## V_N + 2H defect close to the interface of Si3N4 on the polar faces of GaN, interface 1, GaN (0001) (Ga face)/amorphous Si3N4, d = 1.5 Å into the Si3N4
r2SCAN results
remark: one site in one model; this method missed its lab check
relaxed N-H bond length, charge +1: 1.033 Å
harmonic N–H stretching wavenumber in charge state +1: 3213 cm-1
N-H stretch wavenumber with anharmonic correction, charge +1: 3006 cm-1
harmonic N-D stretch wavenumber at charge state +1: 2348 cm-1
anharmonic N-D stretching frequency, charge state +1: 2238 cm-1

## O vacancy with added NH near the interface of Al2O3 on Al0.25Ga0.75N(0001), interface 1, Al0.25Ga0.75N (0001) (Ga face)/amorphous Al2O3, d = 0.8 Å into the Al2O3
r2SCAN results
remark: one site in one model; this method missed its lab check
relaxed N-H bond length, charge 0: 1.017 Å
harmonic N–H stretching wavenumber in charge state 0: 3476 cm-1
N-H stretch wavenumber with anharmonic correction, charge 0: 3333 cm-1
harmonic N-D stretch wavenumber at charge state 0: 2540 cm-1
anharmonic N-D stretching frequency, charge state 0: 2463 cm-1